Crystal & Symmetry & System & Method & Remark & E$_{surf}$ [J/m2] \\
\hline
VW2GeSi5 & Fmm2 & (010) surface, 20.4 Å film & PBEsol & - & 2.59 \\
VW$_{2}$Ge$_{3}$Si$_{3}$ & I4mm & (110) surface, 6.8-Å-thick slab & HSE06 & doubtful: it includes the strain energy of another functional's geometry & 2.25 \\
SrTlO$_{2}$Br & P2$_{1}$/m & (010) surface, 8.7-Å-thick slab & HSE06 & - & 0.35 \\
Sc5CuZn4 & P4/mmm & (101) surface, 9.6 Å film & HSE06 & doubtful: it includes the strain energy of another functional's geometry & 1.62 \\
CoCuO$_{3}$ & R$\bar{3}$ & (11$\bar{2}$0) surface, 4.8-Å-thick slab & CHGNet 0.3.0 (machine-learned potential) & - & 0.44 \\
ZnO & R3m & (11-20) surface, 9.7 Å film & GAM & doubtful: it includes the strain energy of another functional's geometry & 1.01 \\
Hf2Nb2CN2 & Imm2 & (100) surface, 4.4 Å film & HSE03 & doubtful: it includes the strain energy of another functional's geometry & 1.74 \\
LaYCo2 & Amm2 & (010) surface, 6.0 Å film & HSE06 & doubtful: it includes the strain energy of another functional's geometry & 1.21 \\
Ti2Pd2In & P4/mbm & (100) surface, 11.0 Å film & PBEsol & - & 1.98 \\
CoCu & R$\bar{3}$m & (11$\bar{2}$0) surface, 3.7-Å-thick slab & PET-OMat-S (machine-learned potential) & - & 2.11 \\
Cs$_{2}$PoI$_{6}$ & Fm$\bar{3}$m & (111) surface, 13.5-Å-thick slab & r2SCAN+rVV10 & - & 0.13 \\
Sn$_{6}$S$_{2}$SeTe$_{3}$ & C2/m & (010) surface, 12.9-Å-thick slab & HISS & doubtful: it includes the strain energy of another functional's geometry & 0.05 \\